Computed values

Q: What does r²SCAN give for monoclinic W<sub>2</sub>HfTaN<sub>4</sub> (Cm)?
A: The formation energy from the elements is -1.0 eV atom⁻¹.

Task: estimate the GGA-PBEsol result for orthorhombic WVTaN<sub>3</sub> (Amm2).
Answer: formation energy from the elements -1.0 eV atom⁻¹

Q: What does PET-OMat-S+D3(BJ) (machine-learned potential) give for trigonal ordered AlSe<sub>0.25</sub>S<sub>0.75</sub> (P3m1)?
A: The formation energy from the elements is -0.8 eV atom⁻¹.

Q: What does PW91 give for hexagonal SnY<sub>2</sub>ZnS<sub>6</sub> (P-6m2) (remark: doubtful)?
A: The electronic DOS in a window of about ±0.2 eV centered on the Fermi energy is 0.190 states/eV per atom.